Relaxed structures from a DFT study of N on O's site next to N on O's site in HfZrO4 (Pc); polar orthorhombic phase, Hf and Zr in alternate (001) planes, at a 3-fold site of O and a 4-fold site of O

They can include metastable forms, forms that only their symmetry keeps from distorting, and reference structures, such as a clean host or a free molecule. Many lattices were held, and may come from another functional. Learned potentials proposed many of the starting structures, and made any amorphous part.

A supercell with the defect (16 Hf, 2 N, 62 O and 16 Zr atoms, charge +3, net moment 1 μB), relaxed in r2SCAN:
96
Lattice="10.5309 0 -0.0159 -0.0154 5.0511 10.1562 5.2654 -10.1022 -0.008" pbc="T T T"
Hf 5.431 -8.887 0.011
Hf 10.69 -8.929 -0.013
Hf 13.312 -6.221 -0.021
Hf 5.449 -3.887 0.008
Hf 2.854 -1.208 0.006
Hf 8.061 -1.173 0.039
O 6.679 -5.254 1.245
O 11.937 -5.262 1.238
O 9.306 -4.862 1.196
O 1.466 -0.161 1.216
O 4.053 -4.865 1.268
O 6.685 -0.18 1.293
O 4.069 0.19 1.288
O 9.32 0.244 1.392
O 11.278 -2.952 1.737
O 5.986 -7.927 1.783
O 11.227 -7.933 1.814
O 8.595 -7.209 1.787
O 13.837 -7.215 1.769
O 5.979 -2.869 1.781
O 3.326 -2.178 1.815
O 8.666 -2.203 1.77
Zr 10.558 -1.2 2.27
Zr 5.109 -6.262 2.503
Zr 10.346 -6.19 2.489
Zr 7.731 -3.883 2.468
Zr 13.042 -3.91 2.51
Zr 7.631 1.264 2.53
Zr 5.108 -1.188 2.559
Zr 2.486 1.219 2.56
O 6.504 -5.315 3.805
O 11.823 -5.317 3.797
O 3.885 -4.931 3.839
O 9.194 -4.781 3.794
O 1.072 -0.138 3.778
O 3.809 0.166 3.839
O 6.477 -0.196 3.897
N 9.208 -1.218 4.073
O 14.977 -7.442 4.224
O 9.783 -7.2 4.318
O 7.145 -2.945 4.276
O 12.372 -2.852 4.303
O 4.507 -2.234 4.346
N 9.804 -2.184 4.362
O 7.153 2.147 4.372
O 1.928 2.194 4.415
Hf 5.421 -3.945 5.029
Hf 13.36 -6.283 5.062
Hf 8.082 -6.185 5.07
Hf 10.815 -4.051 5.112
Hf 2.793 -1.206 5.089
Hf 5.359 1.221 5.078
Hf 10.773 1.232 5.18
Hf 7.532 -1.4 5.494
O 9.183 0.141 6.134
O 11.983 -5.257 6.332
O 6.663 -5.203 6.346
O 9.326 -4.865 6.343
O 11.927 -0.202 6.323
O 3.982 0.21 6.35
O 14.603 -4.846 6.364
O 6.485 -0.053 6.465
O 6.116 -2.656 6.65
O 11.238 -2.876 6.829
O 5.944 2.247 6.847
O 3.34 -2.184 6.879
O 0.677 2.167 6.945
O 3.295 2.913 6.892
O 8.621 2.884 6.871
O 8.622 -2.212 6.993
Zr 10.364 -6.238 7.641
Zr 13.005 -3.864 7.647
Zr 10.375 -1.179 7.58
Zr 2.484 1.201 7.628
Zr 7.711 1.248 7.626
Zr 15.626 -6.205 7.656
Zr 7.736 -3.935 7.67
Zr 5.018 -1.133 7.664
O 9.13 0.205 8.802
O 6.473 -5.211 8.899
O 11.738 -5.225 8.896
O 9.113 -4.859 8.915
O 14.373 -4.858 8.946
O 6.486 -0.179 8.916
O 11.757 -0.199 8.86
O 3.845 0.202 8.913
O 12.413 -2.857 9.43
O 7.119 -2.841 9.393
O 4.501 -2.196 9.416
O 9.806 -2.174 9.439
O 1.902 2.194 9.436
O 7.166 2.217 9.421
O 4.538 2.851 9.435
O 9.816 2.893 9.479
Hf 8.06 -1.166 10.103
Hf 10.698 1.148 10.088

A supercell with the defect (16 Hf, 2 N, 62 O and 16 Zr atoms, charge +3, net moment 1 μB), relaxed in HSE06:
96
Lattice="10.5309 0 -0.0159 -0.0154 5.0511 10.1562 5.2654 -10.1022 -0.008" pbc="T T T"
Hf 5.428 -8.878 0.011
Hf 10.679 -8.925 -0.012
Hf 13.306 -6.224 -0.013
Hf 5.445 -3.882 0.027
Hf 2.852 -1.219 0.019
Hf 8.056 -1.178 0.048
O 11.944 -5.249 1.246
O 9.315 -4.873 1.206
O 1.469 -0.155 1.22
O 6.689 -5.239 1.258
O 4.06 -4.875 1.279
O 6.687 -0.169 1.296
O 4.075 0.18 1.295
O 9.322 0.238 1.392
O 11.299 -2.926 1.721
O 5.994 -7.911 1.767
O 11.231 -7.914 1.794
O 8.603 -7.224 1.777
O 13.846 -7.225 1.76
O 5.994 -2.851 1.774
O 3.346 -2.196 1.804
O 8.678 -2.218 1.752
Zr 10.555 -1.189 2.267
Zr 12.879 -8.825 2.511
Zr 5.108 -6.265 2.516
Zr 10.34 -6.191 2.5
Zr 7.73 -3.877 2.479
Zr 13.038 -3.908 2.521
Zr 5.103 -1.186 2.57
Zr 2.477 1.22 2.569
O 6.494 -5.305 3.81
O 11.814 -5.308 3.801
O 3.878 -4.937 3.844
O 9.184 -4.791 3.802
O 1.035 -0.113 3.766
O 3.788 0.15 3.842
O 6.462 -0.182 3.9
N 9.198 -1.25 4.077
O 14.978 -7.439 4.222
O 9.775 -7.213 4.302
O 7.135 -2.934 4.268
O 12.376 -2.848 4.294
O 4.508 -2.241 4.339
N 9.825 -2.195 4.328
O 7.147 2.157 4.349
O 7.186 -7.897 4.389
Hf 5.421 -3.944 5.038
Hf 13.361 -6.29 5.068
Hf 8.084 -6.191 5.079
Hf 10.824 -4.055 5.129
Hf 2.802 -1.223 5.109
Hf 5.359 1.228 5.09
Hf 10.773 1.242 5.189
Hf 7.517 -1.404 5.505
O 9.202 0.131 6.151
O 12.001 -5.243 6.338
O 11.937 -0.187 6.323
O 6.684 -5.184 6.352
O 9.348 -4.887 6.352
O 14.617 -4.857 6.372
O 3.993 0.201 6.36
O 6.497 -0.044 6.481
O 6.122 -2.637 6.644
O 11.255 -2.859 6.818
O 5.963 2.264 6.831
O 3.358 -2.195 6.877
O 0.697 2.19 6.933
O 3.313 2.89 6.876
O 8.633 2.867 6.859
O 8.638 -2.239 6.953
Zr 10.364 -1.176 7.576
Zr 2.481 1.203 7.636
Zr 7.713 1.254 7.645
Zr 10.364 -6.248 7.651
Zr 15.622 -6.207 7.665
Zr 7.741 -3.932 7.68
Zr 13.003 -3.86 7.658
Zr 5.019 -1.124 7.678
O 9.112 0.19 8.81
O 6.455 -5.196 8.896
O 11.72 -5.21 8.894
O 9.096 -4.877 8.919
O 14.357 -4.869 8.948
O 6.471 -0.165 8.93
O 11.738 -0.189 8.86
O 3.83 0.191 8.917
O 7.108 -2.828 9.374
O 12.403 -2.849 9.422
O 4.489 -2.203 9.404
O 9.786 -2.19 9.411
O 1.893 2.202 9.421
O 7.15 2.233 9.406
O 4.526 2.837 9.422
O 9.801 2.878 9.457
Hf 8.057 -1.171 10.116
Hf 10.696 1.153 10.099

A supercell with the defect (16 Hf, 2 N, 62 O and 16 Zr atoms, charge +3, net moment 1 μB), relaxed in PBEsol:
96
Lattice="10.5309 0 -0.0159 -0.0154 5.0511 10.1562 5.2654 -10.1022 -0.008" pbc="T T T"
Hf 5.429 -8.888 0.013
Hf 10.686 -8.93 -0.017
Hf 13.312 -6.222 -0.021
Hf 5.448 -3.887 0.008
Hf 2.852 -1.211 0.008
Hf 8.062 -1.171 0.038
O 11.933 -5.26 1.245
O 9.303 -4.858 1.201
O 1.464 -0.159 1.224
O 6.677 -5.255 1.252
O 4.051 -4.865 1.273
O 6.678 -0.181 1.296
O 4.066 0.19 1.296
O 9.314 0.243 1.395
O 11.285 -2.945 1.729
O 5.986 -7.925 1.786
O 11.227 -7.926 1.805
O 8.597 -7.212 1.782
O 13.842 -7.216 1.771
O 5.983 -2.866 1.779
O 3.333 -2.183 1.813
O 8.67 -2.204 1.771
Zr 10.55 -1.199 2.277
Zr 12.885 -8.838 2.514
Zr 5.107 -6.258 2.504
Zr 10.341 -6.187 2.485
Zr 7.727 -3.884 2.466
Zr 13.038 -3.912 2.509
Zr 5.105 -1.185 2.558
Zr 2.482 1.216 2.557
O 6.504 -5.311 3.807
O 11.823 -5.32 3.797
O 3.884 -4.925 3.84
O 9.191 -4.783 3.796
O 1.071 -0.139 3.785
O 3.806 0.167 3.841
O 6.473 -0.192 3.896
N 9.21 -1.233 4.085
O 14.986 -7.424 4.229
O 9.785 -7.196 4.31
O 7.146 -2.943 4.271
O 12.378 -2.857 4.299
O 4.51 -2.228 4.345
N 9.826 -2.205 4.341
O 7.158 2.144 4.364
O 1.931 2.193 4.408
Hf 5.422 -3.943 5.027
Hf 13.362 -6.281 5.059
Hf 8.084 -6.185 5.069
Hf 10.815 -4.055 5.111
Hf 2.793 -1.206 5.088
Hf 5.36 1.221 5.075
Hf 10.776 1.238 5.181
Hf 7.531 -1.404 5.503
O 9.188 0.127 6.138
O 11.983 -5.257 6.341
O 11.931 -0.196 6.332
O 6.66 -5.202 6.353
O 9.325 -4.866 6.351
O 14.6 -4.845 6.369
O 3.983 0.21 6.356
O 6.482 -0.049 6.473
O 6.12 -2.652 6.649
O 11.244 -2.868 6.822
O 5.95 2.253 6.841
O 3.346 -2.186 6.878
O 0.683 2.173 6.945
O 3.3 2.907 6.886
O 8.626 2.877 6.867
O 8.629 -2.223 6.992
Zr 10.36 -6.238 7.639
Zr 13 -3.864 7.645
Zr 10.373 -1.176 7.577
Zr 2.483 1.199 7.626
Zr 7.705 1.251 7.628
Zr 15.623 -6.201 7.654
Zr 7.73 -3.939 7.672
Zr 5.014 -1.131 7.663
O 9.126 0.206 8.802
O 6.469 -5.213 8.904
O 11.734 -5.225 8.897
O 9.109 -4.86 8.919
O 14.37 -4.857 8.945
O 6.483 -0.179 8.92
O 11.754 -0.201 8.863
O 3.842 0.202 8.916
O 12.412 -2.861 9.425
O 7.116 -2.842 9.388
O 4.499 -2.194 9.413
O 9.805 -2.172 9.431
O 1.902 2.19 9.431
O 7.164 2.216 9.416
O 4.537 2.852 9.428
O 9.812 2.894 9.471
Hf 8.061 -1.166 10.1
Hf 10.698 1.15 10.085

A supercell with the defect (16 Hf, 2 N, 62 O and 16 Zr atoms, charge +3, net moment 1 μB), relaxed in RPBE:
96
Lattice="10.5309 0 -0.0159 -0.0154 5.0511 10.1562 5.2654 -10.1022 -0.008" pbc="T T T"
Hf 5.431 -8.892 0.009
Hf 10.695 -8.93 -0.016
Hf 5.454 -3.889 -0.007
Hf 8.065 -1.173 0.031
O 6.667 -5.269 1.238
O 11.924 -5.276 1.233
O 9.292 -4.85 1.189
O 1.461 -0.168 1.214
O 4.042 -4.854 1.259
O 6.677 -0.193 1.292
O 4.058 0.201 1.287
O 9.312 0.252 1.401
O 5.977 -7.938 1.804
O 11.221 -7.948 1.839
O 8.586 -7.199 1.806
O 13.83 -7.212 1.785
O 11.259 -2.973 1.758
O 5.967 -2.881 1.798
O 3.312 -2.167 1.833
O 8.657 -2.193 1.789
Zr 10.557 -1.206 2.266
Zr 5.104 -6.258 2.49
Zr 10.344 -6.188 2.477
Zr 7.729 -3.887 2.455
Zr 13.038 -3.914 2.496
Zr 5.107 -1.184 2.55
Zr 2.485 1.216 2.549
Zr 7.637 1.246 2.533
O 6.51 -5.33 3.793
O 11.83 -5.331 3.787
O 3.888 -4.915 3.826
O 9.201 -4.767 3.779
O 1.086 -0.154 3.777
O 3.821 0.181 3.828
O 6.49 -0.212 3.884
N 9.213 -1.176 4.061
O 14.994 -7.42 4.23
O 9.805 -7.175 4.335
O 7.168 -2.966 4.286
O 12.375 -2.86 4.303
O 4.522 -2.214 4.358
N 9.789 -2.16 4.383
O 7.183 2.116 4.392
O 1.948 2.172 4.433
Hf 5.419 -3.945 5.019
Hf 13.36 -6.279 5.053
Hf 8.08 -6.183 5.06
Hf 10.806 -4.045 5.093
Hf 2.788 -1.198 5.072
Hf 5.36 1.218 5.064
Hf 10.769 1.23 5.172
Hf 7.544 -1.406 5.492
O 9.165 0.145 6.125
O 11.962 -5.268 6.327
O 6.638 -5.225 6.343
O 9.302 -4.843 6.337
O 11.915 -0.214 6.322
O 3.967 0.222 6.343
O 14.584 -4.835 6.358
O 6.47 -0.062 6.455
O 6.109 -2.676 6.668
O 11.224 -2.883 6.838
O 3.328 -2.179 6.887
O 11.187 2.149 6.948
O 5.931 2.236 6.868
O 3.278 2.931 6.916
O 8.61 2.895 6.889
O 8.61 -2.198 7.036
Zr 10.358 -6.228 7.627
Zr 15.621 -6.201 7.645
Zr 12.997 -3.87 7.634
Zr 10.378 -1.176 7.575
Zr 5.01 -1.136 7.65
Zr 2.482 1.2 7.618
Zr 7.707 1.241 7.61
Zr 7.725 -3.945 7.659
O 9.143 0.223 8.787
O 6.485 -5.231 8.893
O 11.75 -5.242 8.887
O 9.126 -4.84 8.907
O 14.383 -4.843 8.935
O 6.498 -0.196 8.898
O 11.77 -0.214 8.85
O 3.856 0.217 8.901
O 7.137 -2.866 9.41
O 12.433 -2.879 9.437
O 4.522 -2.178 9.425
O 7.192 2.191 9.435
O 4.562 2.873 9.447
O 9.834 -2.149 9.463
O 1.923 2.17 9.453
O 9.841 2.918 9.5
Hf 8.062 -1.167 10.088
Hf 13.3 -1.172 10.127
Hf 10.698 1.145 10.077
Hf 2.842 3.845 10.151
